Calculated properties

IrRhPt2O8 [#71]
functional: SCAN
remark: doubtful: it includes the strain energy of another functional's geometry
energy of mixing ΔE_mix (reference states: RhPtO4 and IrPtO4, both in space group Cmmm): -12.58 meV per atom